Calculated properties

Compound  Symmetry  Case  Method  Remark  Result
AuSbTe₂  Cmmm  neutral native Au interstitial (Auᵢ), simulation box of 32 atoms  DFT-HSE06  -  DOS within ~0.4 eV of EF 0.381 states/eV per atom
GeNb  -  (001) slab, roughly 10 Å in thickness, outermost Nb sites occupied by Ta  DFT-PBEsol  -  vacuum work function 4.24 eV
Cs₃F₃O₃Te  R3  -  DFT-HSE06  -  theoretical maximum bandgap in the neighbourhood of the Fermi energy 4.829 eV; theoretical gap between the highest occupied and lowest unoccupied levels 4.829 eV
HgPbSr  P6₃mc  (11-20) surface plane, 10.0 Å thick layer  PET-OMat-S (machine-learned potential)  -  specific surface energy 0.49 J/m2
O₇Sn₂Sr₃  Cmcm  Ca atom occupying a Sr lattice site (CaSr) (8-fold site), substituted fraction x = 1/6  MS0  doubtful: it includes the strain energy of another functional's geometry  substitutional energy 0.05 eV
S₂SeZn₃  P3m1  As atom occupying a Se lattice site (AsSe), substituted fraction x = 1/4  PBEsol+D3(BJ)+U  doubtful: the moment doesn't fit the electron count, so bands are partly filled on this k-mesh  theoretical maximum bandgap in the neighbourhood of the Fermi energy 1.178 eV; theoretical gap between the highest occupied and lowest unoccupied levels 0.000 eV
cubic perovskite caesium cadmium chloride  -  neutral Cd monovacancy (VCd), 40-site supercell, all Δμ = 0 relative to the elemental phases  DFT (LDA)  doubtful: it includes the strain energy of another functional's geometry  E_form 4.51 eV
Cd₆S₄SeTe  P3m1  neutral Cd monovacancy (VCd) (site 4 of 6), simulation box of 36 atoms  r2SCAN+D3(BJ)-ATM  doubtful  M_tot per cell 0.378 μB; maximum spin magnetic moment on a single atom 0.166 μB